DFT results

InPS2Se2 [No. 5] | PBEsol | electron effective mass m*: 0.86 m0
ordered Sn0.5Ge0.5Te0.5S1.5 [No. 1] | r2SCAN (remark: doubtful) | electron effective mass m*: 0.72 m0
AgAsO3 [No. 12] | PBEsol+D3(BJ) (remark: doubtful: the gap is so narrow that the bands may be inverted) | electron effective mass m*: 0.22 m0
MgAl2S4 [No. 121] | SCAN | electron effective mass m*: 0.45 m0
SiGeC2 [Pmn21] | r2SCAN+D3(BJ) | electron effective mass m*: 0.36 m0
Be6Hg2Mg3ZnTe12 [Cm] | PBEsol (remark: doubtful) | electron effective mass m*: 0.34 m0
In3Ga5Al2P6As4 [C2] | r2SCAN+D3(BJ) | electron effective mass m*: 0.12 m0
CrSeI [No. 11], two-dimensional crystal, 2 layers | HSE12s | electron effective mass m*: 0.44 m0
ordered Mg0.5Zn0.5Se [No. 26] | PBEsol+D3 | electron effective mass m*: 0.14 m0
Li3AgCu2P2S8 [No. 5] | r2SCAN (remark: doubtful) | electron effective mass m*: 1.20 m0
MgHg2Te3 [No. 9] | r2SCAN | electron effective mass m*: 0.06 m0
LiNbO3-type MgTiO3 [R3c] | PBEsol | electron effective mass m*: 1.81 m0